Computed values

hybrid DFT (HSE06) run on rhombohedral In4Al3PAs6 (space group R3m, rhombohedral), Ti-for-In substitution (site 1 of 4), 1 in 12 (remark: doubtful) finished: calculated widest gap in the density of states around E_F = 1.280 eV
hybrid DFT (HSE06) run on trigonal Tl2Po (space group P3, trigonal) finished: calculated widest gap in the density of states around E_F = 0.244 eV, calculated energy of the lowest unoccupied state relative to the highest occupied state = 0.244 eV
DFT (LDA) run on monoclinic InGaSSe (space group C2/m, monoclinic) finished: calculated widest gap in the density of states around E_F = 0.884 eV, calculated energy of the lowest unoccupied state relative to the highest occupied state = 0.884 eV
hybrid DFT (HSE06) run on TlIn4I5 (space group Immm), neutral In vacancy (site 2 of 2), 30-atom cell finished: calculated widest gap in the density of states around E_F = 1.928 eV, calculated energy of the lowest unoccupied state relative to the highest occupied state = 0.000 eV